[DFT-r2SCAN] ZrSiO4 in I41/amd, Y on Zr's site next to interstitial H, in its lowest form at each charge (remark: the pair may not be bound; not checked against measurements): minimum principal component of the elastic dipole tensor, charge state -2, Fermi level at the valence band maximum (positive for expansion) = 10.0 eV, middle principal elastic dipole moment at charge -2, Fermi level at VBM (sign convention: positive expands the crystal) = 16.6 eV, largest eigenvalue of the defect force-dipole tensor at charge -2, with the Fermi level at the valence band edge (positive when the defect expands the lattice) = 25.3 eV
[DFT-HSE06] monoclinic hafnium dioxide in P2₁/c, no. 14, Ca-for-Hf substitution adjacent to a Nb-for-Hf substitution, charge 0, spin 1/2, about C1 symmetry, nucleus: Ca with 7 O at 2.21 to 2.40 Å, part of the defect, 2.27 Å from the atom with the most spin (remark: this charge is never the stable one; the isotropic part lacks core polarization): smallest-magnitude principal value of the ⁴³Ca hyperfine tensor = 0.05 MHz, Ca-43 hyperfine principal value with the intermediate modulus = 1.49 MHz, Ca-43 hyperfine principal value with the largest modulus = 1.55 MHz
[RPBE on rescaled rev-vdW-DF2 geometries] Mo_Ti in TiSi₂(131) (C54 phase, Si/Ti termination, site depth 4.6 Å), a < b < c setting (remark: the same calculation in rev-vdW-DF2 missed its lab check on pure metals): substitutional formation energy E_form (Mo supplied by solid molybdenum, Ti removed to solid titanium) = 0.13 eV
[HISS] α-quartz SiO2 in P3221, B on Si's site next to Ge on Si's site, net spin 2 μB at charge +1 and 1 μB at charge 0, in a metastable form at charge 0: offset ΔQ of the potential energy curve minima for charge states +1 and 0 = 4.85 amu^½ Å, peak atomic displacement for the +1/0 charge-state pair = 0.70 angstrom
[RPBE] fcc cobalt, substitutional Re: m_loc (solute) = -0.1 μB, change in total magnetic moment due to the defect = -2.8 μB
[r2SCAN+rVV10] TiO₂(001) (anatase, initially bare) after HF adsorption to a surface coverage of 7.0 per square nanometer, 1.28 nm² surface cell (remark: a rebuilt layer, which a real surface needn't reach; the starting surface has a lower form): back bonds broken per computational cell = 8
[r2SCAN+rVV10//rev-vdW-DF2] reaction Ir(EtCp)(cod)* + O* → Ir(cyclo[C(CH2CH2)CHCHCHCH])(cod)* + OH* on Ir(100), cod: 1,5-cyclooctadiene (remark: the same calculation in rev-vdW-DF2 missed its lab check; a lower path, on which other bonds change too, may exist): barrier height from the separately adsorbed reactants = 0.84 eV
[PBEsol ΔSCF on r2SCAN+rVV10 geometries] H/Ru(0001) (1 ML, fcc hollow), C atom (bonded to 2 H, O and C; one of 3 alike) of intact adsorbed (3-aminopropyl)triethoxysilane, areal coverage of 0.63 per square nanometer (remark: not checked against measurements; at best metastable, as a reacted form is lower): core-level C 1s binding-energy shift (relative to C bonded to 2 H, O and C in gaseous APTES, after adding the adsorbate-free surface's work function) = -0.55 eV
[DD-r2SCAN] w-aluminum nitride, Sc-for-Al substitution adjacent to an Al monovacancy, spin magnetic moments of 2 and 1 μB in charge states -1 and -2, respectively (remark: from an extrapolated curve; such barriers missed their lab check, and real ones can be far lower): classical barrier for electron capture at charge state -1 (configuration-coordinate diagram) = 2.49 eV, classical h⁺ capture barrier (CCD curve crossing, q_initial = -2) = 1.67 eV
[DFT-PBEsol] P bulk diffusion in Mo (bcc) (remark: the same calculation in r2SCAN missed its lab check): energy of substitutional P relative to the lowest-energy P configuration there = 0.00 eV, energy difference between the substitutional P–vacancy pair on Mo sites and the most stable state of P there = 2.69 eV, energy difference between the P interstitial or interstitialcy and the most stable state of P there = 4.06 eV
[DFT-HSE06] ordered Hf₀.₅Zr₀.₅O₂ in Pc, no. 7, Zn-for-Hf substitution, polar orthorhombic phase, Hf and Zr in alternate (001) planes, charge -1, spin 1/2, about C1 symmetry, nucleus: O with 1 Zn at 2.09 Å, 1 Hf at 2.26 Å and 1 Zr at 2.28 Å, with the most spin (remark: this charge is never the stable one): ¹⁷O principal hyperfine coupling constant (smallest in magnitude) = 76.6 MHz, intermediate-magnitude principal value of the ¹⁷O hyperfine tensor = 77.2 MHz, ¹⁷O HFC principal value A_ii (greatest in magnitude) = -301 MHz, core-polarization contribution to the ¹⁷O isotropic hyperfine coupling constant = 108 MHz
[ωB97X-D3(BJ)] gas-phase abstraction Pt(CH3)2(cod) + F → Pt(cyclo[CH2CH2CHCHCH2CHCHCH])(CH3)2 + HF, cod: 1,5-cyclooctadiene: entropy change of the reaction at 298 K and 1 bar = 31.0 J/(mol K), ZPE contribution to the enthalpy of reaction = -12.8 kJ mol⁻¹
[DFT-r2SCAN] alpha-Al2O3 in R-3c, Mo on Al's site, net spin 1 μB at charge +2 and 2 μB at charge +1 (remark: from an extrapolated curve; such barriers missed their lab check, and real ones can be far lower): classical h⁺ capture barrier (CCD curve crossing, q_initial = +1) = 0.08 eV
[r2SCAN with a full core hole] amorphous indium gallium zinc oxide with an atomic ratio of In:Ga:Zn = 1:2:1, O atom (of a hydroxyl; neighbours Ga at 1.90 Å (which has 4 O), Ga at 1.95 Å (5 O); H at 0.967 Å; 0.97 Å from the defect) at interstitial H (charge +1; as a hydroxyl; nearest metals Ga at 2.4 Å, Ga at 2.5 Å, Zn at 2.9 Å, In at 3.1 Å and Ga at 3.2 Å), convolved with a 1 eV broadening function, energies calibrated on the observed peak of ZnO (remark: such values missed their lab check; a learned potential made the glass): O K-edge XANES onset energy at σ = 0.25 Mb = 534.02 eV, O K-edge XAS centroid (528–548 eV) = 539.52 eV, 1st peak energy in O K-XANES (of 2 peaks) = 536.9 eV, O K-edge XAS peak position (peak 2 of 2) = 542.2 eV
[DFT-r2SCAN] amorphous In-Zn oxide (In:Zn = 1:1), O atom (bonded to 3 In; 2.88 Å from the defect) at an O vacancy holding one H (charge +1; as H on metal; the missing O was bonded to 1 In and 3 Zn; nearest metals Zn at 2.0 Å, In at 2.2 Å, Zn at 2.3 Å, In at 3.0 Å and Zn at 3.1 Å) (remark: not checked against measurements; a learned potential made the glass; includes a lasting rearrangement of the glass; without the cell's charged background, about 0.2 eV higher per unit of positive charge; with the core hole its sign may differ): O 1s binding energy shift without final-state effects, relative to the O average in the defect-free film = -0.36 eV, ΔE_B(O 1s, initial state) with respect to the same site in the defect-free cell = 0.10 eV
[HSE06 + one-dimensional multiphonon theory] 4H-silicon carbide, B-for-C substitution adjacent to a Si monovacancy, hk configuration, C(h) and Si(k) sites, total magnetic moment 1 μ_B for q = -2 and 0 μ_B for q = -3 (remark: the same atoms are lower as another defect; such values missed their lab check badly, and real capture can be far faster): direct multiphonon-emission cross section for conduction-band electron capture at 300 K, q = -2 = 5.1e-20 cm², direct multiphonon-emission cross section for conduction-band electron capture at 150 K, q = -2 = 4.4e-21 cm², direct multiphonon-emission cross section for conduction-band electron capture at 450 K, q = -2 = 1.6e-19 cm², direct multiphonon electron capture coefficient at 300 K for the defect in charge state -2 = 1e-12 cm³/s, thermal activation energy of σ_n near 300 K, electron capture at q = -2 = 0.08 eV